Compound & Space group & Case & Theory & Remark & Result \\
\hline
Cu$_2$Pt$_6$B & P-62m, #189 & - & DFT-r2SCAN & - & E$_f$ -0.10 eV atom⁻¹ \\
BaNaB$_5$O$_9$ & P2$_1$/c, #14 & - & DFT-r2SCAN & - & E$_f$ -2.73 eV atom⁻¹ \\
LiAg2SbSeS3 & Cm & - & r2SCAN+rVV10 & - & E$_f$ -0.41 eV atom⁻¹ \\
CoYGeO$_5$ & Pbam, #55 & - & DFT-r2SCAN & - & cell volume per atom 10.6 Å3/atom \\
WSnCs$_2$N$_4$ (110) & Imm2, #44 & - & r2SCAN+rVV10 & - & specific surface energy 0.23 J/m2 \\
CrIn$_{28}$Mg$_3$N$_{32}$ & P3m1, #156 & - & r2SCANh & - & total magnetic moment per atom 0.00 μB per atom \\
MnLaSrSbO$_6$ & Pc, #7 & - & r2SCAN+U & - & largest site-resolved magnetic moment 4.21 μB; saturation magnetization 0.00 T; energy advantage of parallel spin alignment over the best alternative arrangement -14 meV per magnetic atom \\
Rh$_2$HgS$_4$ & Fd-3m, #227 & - & DFT-r2SCAN & - & shear modulus 38 GPa; tensile modulus 102 GPa \\
Ti$_3$CsO$_6$ & C2/m, #12 & - & DFT-r2SCAN & the magnetic order is undecided & largest site-resolved magnetic moment 0.27 μB \\
strontium yttrium tantalate (Sr$_2$YTaO$_6$) & P2$_1$/c, #14 & (010) face & DFT-r2SCAN & on (010), next to O, Sr and Y & r2SCAN H$_2$* dissociation barrier 0.03 eV; r²SCAN transition state energy for dissociative chemisorption of H$_2$ -0.15 eV; r2SCAN dissociative adsorption energy of H$_2$ (adjacent fragments) -0.74 eV \\
Ba5Hg3O & P4/mmm & (110) surface & r2SCAN+rVV10 & - & electron work function 2.61 eV \\
RuTiCuO$_6$ & P4$_2$nm, #102 & - & DFT-r2SCAN & - & largest site-resolved magnetic moment 1.35 μB; saturation magnetization 0.13 T; absolute spin polarisation at the Fermi level 100 % \\
GaIn$_5$Pt$_3$K (0001) & P-3m1, #164 & - & r2SCAN+rVV10 & - & specific surface energy 0.17 J/m2 \\
Zn$_5$Ag$_2$Ni (100) & Amm2, #38 & sites: 2 & RPA, on RPBE's structures & relaxed again to a volume 15% larger than its try's & E$_{ads}$^RPA(CO) -1.01 eV \\
Sr5Ta6O20 & P21 & - & r2SCAN+rVV10 & - & area-weighted mean surface energy from the Wulff construction 1.10 J/m2; fraction of the Wulff shape covered by the predominant {hkl} family 49 %; Wulff shape flatness 1.84 \\
Ir$_7$Er$_4$Ge$_6$ & Im-3m, #229 & - & DFT-r2SCAN & - & bulk elastic modulus 179 GPa \\
K2NiO2 & I4/mmm & - & r2SCAN+U & - & total magnetic moment per atom 0.00 μB per atom \\
dinickel boride (Ni$_2$B) & I4/mcm, #140 & (312) face, spin polarisation off & DFT-r2SCAN & - & electron work function 5.10 eV \\
Ta$_2$BeBi$_2$O$_9$ & Cc, #9 & - & DFT-r2SCAN & - & cell volume per atom 12.7 Å3/atom \\
W$_2$BiS$_4$Cl$_3$ (10-13) & P312, #149 & - & DFT-r2SCAN & may be polar & specific surface energy 0.45 J/m2 \\
PtLaAs & P6$_3$/mmc, #194 & neutral La vacancy, in the lanthanum-rich limit & DFT-r2SCAN & - & ΔE$_f$ 4.54 eV \\
MnCu$_{16}$Gd$_7$O$_{32}$ & P2, #3 & - & r2SCAN+U & - & bulk elastic modulus 164 GPa \\
BeMg$_3$Te$_4$ & Pmn2$_1$, #31 & - & DFT-HSE06 & - & calculated minimum direct band gap 3.34 eV; calculated band gap in the presence of spin-orbit coupling 3.06 eV \\
Ti$_{11}$NiO$_{24}$ & C222, #21 & - & r2SCAN+U & - & bulk elastic modulus 192 GPa \\